Compound; Space group; Functional; Remark; Result
intermetallic FeNi2Zn; P4/mmm, #123; r²SCAN; -; "stiffness matrix element C11 263 GPa; stiffness matrix element C12 98.2 GPa; stiffness matrix element C13 157 GPa; stiffness matrix element C33 237 GPa; stiffness matrix element C44 119 GPa; stiffness matrix element C66 56.7 GPa"
AgSeSrTe2Y; Cmcm, #63; r2SCAN+rVV10; -; "stiffness matrix element C11 86.8 GPa; stiffness matrix element C12 31.5 GPa; stiffness matrix element C13 27.2 GPa; stiffness matrix element C22 74.9 GPa; stiffness matrix element C23 29.3 GPa; stiffness matrix element C33 87.8 GPa"
La3Bi2Sb (lanthanum bismuth antimonide); Immm, #71; r2SCAN+rVV10; -; "stiffness matrix element C44 20.1 GPa; stiffness matrix element C55 59.4 GPa; stiffness matrix element C66 20.1 GPa"
α-BiNbO4; -; r²SCAN; -; "stiffness matrix element C11 167 GPa; stiffness matrix element C12 38.3 GPa; stiffness matrix element C13 59.4 GPa; stiffness matrix element C22 161 GPa; stiffness matrix element C23 64.7 GPa; stiffness matrix element C33 142 GPa"
Sr6In2NF; Fm-3m; r2SCAN+rVV10; -; "stiffness matrix element C11 58.5 GPa; stiffness matrix element C12 25.5 GPa; stiffness matrix element C44 30.7 GPa"
ZnMnF5 (zinc manganese fluoride); C2/c, #15; r2SCAN+U; elastically unstable; "stiffness matrix element C11 151 GPa; stiffness matrix element C12 16.8 GPa; stiffness matrix element C13 39.2 GPa; stiffness matrix element C22 145 GPa; stiffness matrix element C23 47.2 GPa; stiffness matrix element C33 87.0 GPa"
Li2TaNbO6; P4mm; r²SCAN; -; "stiffness matrix element C11 287 GPa; stiffness matrix element C12 85.8 GPa; stiffness matrix element C13 86.2 GPa; stiffness matrix element C33 165 GPa; stiffness matrix element C44 42.9 GPa; stiffness matrix element C66 133 GPa"
Y10Sn3As3 (yttrium tin arsenide); P-62m, #189; r²SCAN; -; "stiffness matrix element C11 145 GPa; stiffness matrix element C12 49.7 GPa; stiffness matrix element C13 35.2 GPa; stiffness matrix element C33 114 GPa; stiffness matrix element C44 44.7 GPa"
AsBa2GaO; P2_1/m, #11; r2SCAN+rVV10; -; stiffness matrix element C46 6.2 GPa
Ca2O9V2; C2/c, #15; r²SCAN; -; stiffness matrix element C46 2.0 GPa
KCuZrSe3 (potassium copper zirconium selenide); Cmcm, #63; r²SCAN; -; "stiffness matrix element C44 8.5 GPa; stiffness matrix element C55 30.0 GPa; stiffness matrix element C66 21.3 GPa"
As4Hf2Ni2Pd2Ti; Pm, #6; r²SCAN; -; "stiffness matrix element C11 191 GPa; stiffness matrix element C12 105 GPa; stiffness matrix element C13 99.3 GPa; stiffness matrix element C22 216 GPa; stiffness matrix element C23 116 GPa; stiffness matrix element C33 252 GPa"